Calculated properties

An ordered monolayer of the sulfonic acid C18H38O3S (R-SO3H → RSO3* + ½ H2, R = octadecyl) on bare RuAl(110) surface was studied in optB88-vdW on rev-vdW-DF2 geometries (remark: not checked against measurements; r2SCAN+rVV10's magnetism here may be an artefact; a small difference, which magnifies errors), where its reaction energy per additional molecule as coverage goes from 3.19 to 3.99 nm⁻² (negative if favourable) equals -4.0 eV.
Within optB88-vdW on rev-vdW-DF2 geometries, an ordered monolayer of the phosphonic acid C12H27O3P (R-PO(OH)2 → RPO3H* + H*, R = dodecyl, H* on a surface anion) on adsorbate-free wurtzite-structure ZnO(10-10) (remark: not checked against measurements; a small difference, which magnifies errors; at one density or more, a proton has passed between the heads, so the equation gives their average form) is found to have a reaction energy per additional molecule as coverage goes from 2.98 to 3.98 nm⁻² (negative if favourable) of -3.6 eV.
Within r²SCAN+rVV10 on rev-vdW-DF2 geometries, an ordered monolayer of the alcohol C8H18O (R-OH → RO* + H*, R = octyl, H* on a surface anion) on bare monoclinic ZrO2(001) (remark: not checked against measurements; the surface may rebuild to a lower form; a small difference, which magnifies errors) is found to have a reaction energy per additional molecule as coverage goes from 2.48 to 3.73 nm⁻² (negative if favourable) of -2.7 eV.
Within rev-vdW-DF2, an ordered monolayer of the carboxylic acid C9H18O2 (R-COOH → RCOO* + H*, R = octyl, H* on a surface anion) on bare GaN(10-10) surface (remark: not checked against measurements; a small difference, which magnifies errors) is found to have a reaction energy per additional molecule as coverage goes from 2.43 to 3.04 nm⁻² (negative if favourable) of -4.1 eV and a reaction energy per additional molecule as coverage goes from 3.04 to 4.06 nm⁻² (negative if favourable) of -2.6 eV.